* Ti6NiIn2 intermetallic (No. 189): r2SCAN principal EFG component Vzz at the Ni site 8.63 ×10²¹ V/m², nickel electric field gradient (EFG) asymmetry parameter 0.04, abs(CQ) for Ni 33.8 MHz, max. NQR freq. (Ni) 16.9 MHz, principal EFG component Vzz at the In site 16.5 ×10²¹ V/m², indium electric field gradient (EFG) asymmetry parameter 0.03
* Zr2PtGa2 intermetallic (No. 127): r2SCAN principal EFG component Vzz at the Zr site -5.69 ×10²¹ V/m², zirconium electric field gradient (EFG) asymmetry parameter 0.40, abs(CQ) for Zr 24.2 MHz, max. NQR freq. (Zr) 7.05 MHz, principal EFG component Vzz at the Ga site 3.11 ×10²¹ V/m², gallium electric field gradient (EFG) asymmetry parameter 0.89
* palladium aluminum sulfide Pd8Al2S (No. 12): r2SCAN principal EFG component Vzz at the Al site 0.90 ×10²¹ V/m², aluminum electric field gradient (EFG) asymmetry parameter 0.17, abs(CQ) for Al 3.20 MHz, max. NQR freq. (Al) 0.955 MHz, principal EFG component Vzz at the S site -0.97 ×10²¹ V/m², sulfur electric field gradient (EFG) asymmetry parameter 0.27
* manganese zinc indium nitride Mn4ZnInN2 (No. 187): r2SCAN principal EFG component Vzz at the Zn site -6.25 ×10²¹ V/m², zinc electric field gradient (EFG) asymmetry parameter 0.03, abs(CQ) for Zn 18.4 MHz, max. NQR freq. (Zn) 5.53 MHz, principal EFG component Vzz at the In site -14.5 ×10²¹ V/m², indium electric field gradient (EFG) asymmetry parameter 0.00
* K2NaBP2 (No. 12): r2SCAN+rVV10 principal EFG component Vzz at the Na site 0.45 ×10²¹ V/m², sodium electric field gradient (EFG) asymmetry parameter 0.88, abs(CQ) for Na 1.14 MHz, max. NQR freq. (Na) 0.640 MHz
* Ti2Mn2RhIrGa2 (No. 115): r2SCAN principal EFG component Vzz at the Ti site 1.15 ×10²¹ V/m², titanium electric field gradient (EFG) asymmetry parameter 0.07, abs(CQ) for Ti 6.88 MHz, max. NQR freq. (Ti) 1.47 MHz, principal EFG component Vzz at the Rh site 0.51 ×10²¹ V/m², rhodium electric field gradient (EFG) asymmetry parameter 0.00
* cesium thallium calcium bromide Cs4TlCa3Br12 (No. 229): r2SCAN+rVV10 principal EFG component Vzz at the Ca site -0.194 ×10²¹ V/m², calcium electric field gradient (EFG) asymmetry parameter 0.00, abs(CQ) for Ca 0.191 MHz, max. NQR freq. (Ca) 0.041 MHz
* SrPbGeS4 (No. 11): r2SCAN+rVV10 principal EFG component Vzz at the Ge site 2.29 ×10²¹ V/m², germanium electric field gradient (EFG) asymmetry parameter 0.46, abs(CQ) for Ge 10.9 MHz, max. NQR freq. (Ge) 1.78 MHz
* sodium manganese chromium sulfide Na3Mn2CrS6 (No. 12): r2SCAN principal EFG component Vzz at the Mn site 1.50 ×10²¹ V/m², manganese electric field gradient (EFG) asymmetry parameter 0.77, abs(CQ) for Mn 12.0 MHz, max. NQR freq. (Mn) 3.30 MHz, principal EFG component Vzz at the Cr site 3.45 ×10²¹ V/m², chromium electric field gradient (EFG) asymmetry parameter 0.47
* LaMg2PtSi (I4mm): r2SCAN principal EFG component Vzz at the La site 14.4 ×10²¹ V/m², lanthanum electric field gradient (EFG) asymmetry parameter 0.00, abs(CQ) for La 71.6 MHz, max. NQR freq. (La) 15.4 MHz, principal EFG component Vzz at the Mg site 0.94 ×10²¹ V/m², magnesium electric field gradient (EFG) asymmetry parameter 0.25
* LaAuZnGa2 (I-4m2): r2SCAN principal EFG component Vzz at the La site 3.54 ×10²¹ V/m², lanthanum electric field gradient (EFG) asymmetry parameter 0.00, abs(CQ) for La 17.6 MHz, max. NQR freq. (La) 3.77 MHz, principal EFG component Vzz at the Zn site -2.86 ×10²¹ V/m², zinc electric field gradient (EFG) asymmetry parameter 0.00
* scandium hafnium nitride ScHf5N3 (No. 12): r2SCAN principal EFG component Vzz at the Sc site 3.76 ×10²¹ V/m², scandium electric field gradient (EFG) asymmetry parameter 0.47, abs(CQ) for Sc 20.0 MHz, max. NQR freq. (Sc) 4.19 MHz
* CsTiPS5 (No. 2): r2SCAN+rVV10 principal EFG component Vzz at the Cs site -3.64 ×10²¹ V/m², cesium electric field gradient (EFG) asymmetry parameter 0.78, abs(CQ) for Cs 0.302 MHz, max. NQR freq. (Cs) 0.061 MHz, principal EFG component Vzz at the Ti site -2.30 ×10²¹ V/m², titanium electric field gradient (EFG) asymmetry parameter 0.68
* Ca2MgPt4Ge3 (P-4m2): r2SCAN principal EFG component Vzz at the Ca site 1.23 ×10²¹ V/m², calcium electric field gradient (EFG) asymmetry parameter 0.14, abs(CQ) for Ca 1.21 MHz, max. NQR freq. (Ca) 0.260 MHz, principal EFG component Vzz at the Mg site -0.07 ×10²¹ V/m², magnesium electric field gradient (EFG) asymmetry parameter 0.00
* TlAgGeSe3 (No. 11): r2SCAN+rVV10 principal EFG component Vzz at the Tl site -4.45 ×10²¹ V/m², thallium electric field gradient (EFG) asymmetry parameter 0.64, principal EFG component Vzz at the Ag site 5.57 ×10²¹ V/m², silver electric field gradient (EFG) asymmetry parameter 0.45, principal EFG component Vzz at the Ge site -5.28 ×10²¹ V/m², germanium electric field gradient (EFG) asymmetry parameter 0.82
* Ba2MnS3 (Pnma): r2SCAN+rVV10 principal EFG component Vzz at the Mn site 1.44 ×10²¹ V/m², manganese electric field gradient (EFG) asymmetry parameter 0.84, abs(CQ) for Mn 11.5 MHz, max. NQR freq. (Mn) 3.12 MHz